Calculated properties

Q: What does HSE06 give for interstitial hydrogen near the HfO2/Ge(001) heterointerface (5.3 Å deep on the Ge side of interface 2, lower Ge(001)/HfO2, 2 Ge bonds at q = +1, 1 Ge bonds at q = -1) (remark: one site in one model; a metastable level; its depth differs with its charge; this method missed its lab check)?
A: The energy of the +1/0 charge transition level above the valence-band maximum of germanium is 0.64 eV, the distance of the (+1/0) trap level below EC of Ge is 0.03 eV, the +1/0 trap level above the valence band edge of amorphous HfO2 is 2.49 eV and the depth of the (+1/0) defect level below the conduction band edge of amorphous HfO2 is 3.06 eV.

Q: What does HSE06 give for interstitial hydrogen near the Al2O3/Ge(001) heterointerface (2.2 Å into the amorphous Al2O3 from interface 2, the lower (001) face of Ge against Al2O3, bonded to 1 O at charge +1, bonded to 1 O at charge -1) (remark: one site in one model; a metastable level; the H stays a proton, with its electrons on the stack's own atoms; this method missed its lab check)?
A: The energy of the 0/-1 charge transition level above the valence-band maximum of germanium is 0.21 eV, the distance of the (0/-1) trap level below EC of Ge is 0.45 eV, the 0/-1 trap level above the valence band edge of amorphous Al2O3 is 2.47 eV and the depth of the (0/-1) defect level below the conduction band edge of amorphous Al2O3 is 2.97 eV.

Task: estimate the r2SCAN result for a regular Ge-Ge bond with added NH near the interface of nitrided GeO2 on Ge(001) (1.1 Å from interface 2 on the Ge side) (remark: one site in one model; one charge is only metastable; a lower structure may be missing; a nearby site is lower; a lower state of another sort isn't counted; its rebonding leaves an atom further out short of a bond; the same calculation in HSE06 missed its lab check).
Answer: energy of the +2/+1 charge transition level above the valence-band maximum of germanium -0.01 eV